Calculated properties

Al(N(CH3)2)Cl2 adsorbed on Al-terminated Ni2Al3(10-11) was studied in rev-vdW-DF2, where its ΔZPE of adsorption equals 0.02 eV, its total net Bader charge summed over the adsorbate atoms equals -1.33 e, its work-function difference between the surface with and without the adsorbate, one adsorbate per 1.21 nm² equals 0.40 eV and its highest harmonic wavenumber of the adsorbate equals 3000 cm-1.

Al(acetylacetonato)(CH3)2 on a (111)-oriented Cu substrate (acac: acetylacetonate) was studied in rev-vdW-DF2, where its ΔZPE of adsorption equals -0.01 eV, its total net Bader charge summed over the adsorbate atoms equals 0.01 e, its work-function difference between the surface with and without the adsorbate, one adsorbate per 1.41 nm² equals -0.27 eV and its highest harmonic wavenumber of the adsorbate equals 3111 cm-1.

adsorbed AlHCl2 on the Al-terminated ZrAl3(110) slab in the D0₂₃ structure was studied in rev-vdW-DF2, where its ΔZPE of adsorption equals 0.02 eV, its total net Bader charge summed over the adsorbate atoms equals -1.27 e, its work-function difference between the surface with and without the adsorbate, one adsorbate per 1.47 nm² equals 0.27 eV and its highest harmonic wavenumber of the adsorbate equals 1305 cm-1.

CHCCHCHCCH(ads) on Rh(100) was studied in rev-vdW-DF2, where its ΔZPE of adsorption equals 0.04 eV, its total net Bader charge summed over the adsorbate atoms equals -0.74 e, its work-function difference between the surface with and without the adsorbate, one adsorbate per 1.16 nm² equals -0.58 eV and its highest harmonic wavenumber of the adsorbate equals 3009 cm-1.

Within rev-vdW-DF2, Al(N(CH3)2)3 adsorbed on Al-terminated NiAl(100) is found to have a ΔZPE of adsorption of 0.03 eV, a work-function difference between the surface with and without the adsorbate, one adsorbate per 1.49 nm² of -0.54 eV and a highest harmonic wavenumber of the adsorbate of 2985 cm-1.

Al(CH3CH(CH2)CH3)2Cp(ads) on aluminum/ruthenium-terminated RuAl(110) was studied in rev-vdW-DF2 (remark: an adsorbate's ring lies on the surface, and has nearly left its metal), where its ΔZPE of adsorption equals -0.13 eV, its work-function difference between the surface with and without the adsorbate, one adsorbate per 1.77 nm² equals -0.71 eV and its highest harmonic wavenumber of the adsorbate equals 3081 cm-1.

CO2 on Si-terminated HfSi(210) (b < c < a setting) was studied in rev-vdW-DF2, where its ΔZPE of adsorption equals 0.01 eV, its total net Bader charge summed over the adsorbate atoms equals -1.14 e, its work-function difference between the surface with and without the adsorbate, one adsorbate per 1.07 nm² equals 0.49 eV and its highest harmonic wavenumber of the adsorbate equals 1581 cm-1.

Al(hfac)(CH3)2 adsorbed on Al/Cu-terminated η2-CuAl(001) (axes b < c < a) (hfac: hexafluoroacetylacetonate) was studied in rev-vdW-DF2, where its ΔZPE of adsorption equals -0.03 eV, its total net Bader charge summed over the adsorbate atoms equals -1.84 e, its work-function difference between the surface with and without the adsorbate, one adsorbate per 1.48 nm² equals 0.34 eV and its highest harmonic wavenumber of the adsorbate equals 3098 cm-1.